zirconium(IV) silicate [No. 141], La_Zr–Y_Zr pair, charge 0, spin 1, about C1 symmetry, nucleus: Si with 4 O at 1.60 to 1.62 Å, 6.5 Å from the atom with the most spin by PBEsol on HSE06 geometries (remark: the defect's images may have set the spin's place; the isotropic part lacks core polarization) => A_iso(²⁹Si) 10.1 MHz, axial spin-dipolar term b of the ²⁹Si A-tensor (A∥ = a_iso + 2b) -0.03 MHz
zircon-type hafnium(IV) silicate, Fe_Hf, charge 0, spin 3, about C1 symmetry, nucleus: Si with 4 O at 1.59 to 1.67 Å, 3.28 Å from the atom with the most spin by DD-PBE0 on HSE06 geometries (remark: the ground state is unsure; the isotropic part lacks core polarization) => A_iso(²⁹Si) 4.53 MHz, axial spin-dipolar term b of the ²⁹Si A-tensor (A∥ = a_iso + 2b) -0.32 MHz
4H-carborundum [No. 186], Au_Si, 4H polytype, charge -1, spin 1, on the hexagonal site of Si, about Cs symmetry, nucleus: Si with 4 C at 1.81 to 1.90 Å, 3.06 Å from the atom with the most spin, mean of 3 alike by PBEsol on HSE06 geometries (remark: the ground state is unsure; the isotropic part lacks core polarization) => A_iso(²⁹Si) -7.09 MHz, axial spin-dipolar term b of the ²⁹Si A-tensor (A∥ = a_iso + 2b) -0.69 MHz
quartz (silicon(IV) oxide) [No. 154], Os_Si, charge +2, spin 1, about C2 symmetry, nucleus: Si with 4 O at 1.58 to 1.72 Å, 3.27 Å from the atom with the most spin, mean of 2 alike by DD-PBE0 on HSE06 geometries (remark: the ground state is unsure; the isotropic part lacks core polarization) => A_iso(²⁹Si) -2.99 MHz, axial spin-dipolar term b of the ²⁹Si A-tensor (A∥ = a_iso + 2b) -0.88 MHz
diamond cubic Si [Fd-3m], Zn on Si's site next to interstitial Na, charge 0, spin 1/2, about Cs symmetry, nucleus: Si with 4 Si at 2.35 to 2.36 Å, 6.05 Å from the atom with the most spin by r2SCAN on HSE06 geometries (remark: probably depends on the cell's size; the isotropic part lacks core polarization) => A_iso(²⁹Si) -8.56 MHz, axial spin-dipolar term b of the ²⁹Si A-tensor (A∥ = a_iso + 2b) -3.59 MHz
beta-Si3N4 [P63/m], C on N's site next to Si on N's site, charge +1, spin 1/2, on the N site with 3 Si at a mean 1.73 Å and the N site with 3 Si at a mean 1.73 Å, about C1 symmetry, nucleus: Si with 1 C at 1.88 Å and 3 Si at 2.21 to 2.32 Å, part of the defect and with the most spin by PBEsol on HSE06 geometries (remark: this charge is never the stable one; the isotropic part lacks core polarization) => A_iso(²⁹Si) -10.8 MHz, axial spin-dipolar term b of the ²⁹Si A-tensor (A∥ = a_iso + 2b) -49.7 MHz
zinc-blende SiGe [F-43m], Ag on Si's site, an ordered alloy, charge -1, spin 1, about C3v symmetry, nucleus: Si with 4 Ge at 2.39 to 2.41 Å, 3.9 Å from the atom with the most spin, mean of 6 alike by PBEsol on HSE06 geometries (remark: the ground state is unsure; the isotropic part lacks core polarization) => A_iso(²⁹Si) -5.40 MHz, axial spin-dipolar term b of the ²⁹Si A-tensor (A∥ = a_iso + 2b) -1.84 MHz
monoclinic HfO2 [P21/c], Si on Hf's site next to Zr on Hf's site, charge -1, spin 1/2, about C1 symmetry, nucleus: Si with 3 O at 1.67 to 1.70 Å, part of the defect and with the most spin by DD-PBE0 on HSE06 geometries (remark: the isotropic part lacks core polarization) => A_iso(²⁹Si) -1737 MHz, axial spin-dipolar term b of the ²⁹Si A-tensor (A∥ = a_iso + 2b) -59.7 MHz
monoclinic zirconium(IV) oxide [No. 14], Si_Zr–Ti_Zr pair, charge -1, spin 1/2, about C1 symmetry, nucleus: Si with 4 O at 1.64 to 1.71 Å and 1 Ti at 2.84 Å, part of the defect, 2.84 Å from the atom with the most spin by HSE06 (remark: the isotropic part lacks core polarization) => A_iso(²⁹Si) -5.13 MHz, axial spin-dipolar term b of the ²⁹Si A-tensor (A∥ = a_iso + 2b) -0.62 MHz
HfZrO4 [Pc], Si on Hf's site next to a vacancy of O, polar orthorhombic phase, Hf and Zr in alternate (001) planes, charge -1, spin 1/2, on the O site with 2 Hf and 1 Zr at a mean 2.11 Å, about C1 symmetry, nucleus: Si with 2 O at 1.72 to 1.73 Å, part of the defect and with the most spin by r2SCAN on HSE06 geometries (remark: the isotropic part lacks core polarization) => A_iso(²⁹Si) -640 MHz, axial spin-dipolar term b of the ²⁹Si A-tensor (A∥ = a_iso + 2b) -57.2 MHz
h-boron nitride, C_B–Si_B pair, at the measured lattice, charge +1, spin 1/2, about C1 symmetry, nucleus: Si with 3 N at 1.68 to 1.74 Å, part of the defect and with the most spin by DD-PBE0 on HSE06 geometries (remark: the isotropic part lacks core polarization) => A_iso(²⁹Si) -918 MHz, axial spin-dipolar term b of the ²⁹Si A-tensor (A∥ = a_iso + 2b) -62.0 MHz